DFT results

r²SCAN on r²SCAN+rVV10 geometries run on OH-terminated α-cristobalite SiO₂(101) bearing 4.9 single Si–OH groups per square nanometer, C atom (in C9H17N2O3Ti; bonded to H and 2 C; C-C 1.34 to 1.49 Å) of the adsorbed product of the step O-Ti(C5H5)(NMe2)2* + O3 → O-Ti(NMe2)2(C5H5O3)* (earlier: TiCp(NMe2)3 binds at O-H and loses NMe2 as HNMe2), areal coverage of 0.61 per square nanometer (remark: the product may have lower forms) finished: Bader charge on C in the ground state = -0.09 e, Bader charge on C in the core-hole state, including the charge of the hole = -1.22 e, adsorbate Bader electron gain in the core-hole state (overstates charge transfer) = 0.10
DFT (r2SCAN) run on 4H-SiC (P6₃mc), O on the C site next to Sc on the Si site (O_C–Sc_Si), 4H polytype, charge +1, on the C site with 4 Si at 1.88 to 1.90 Å and the Si site with 4 C at 1.88 to 1.89 Å, atom: C with 3 Si at 1.83 Å and 1 Sc at 2.09 Å, 2.1 Å from the defect finished: ground-state Bader charge of C = -2.61 e, change in C Bader charge relative to the perfect crystal = 0.12 e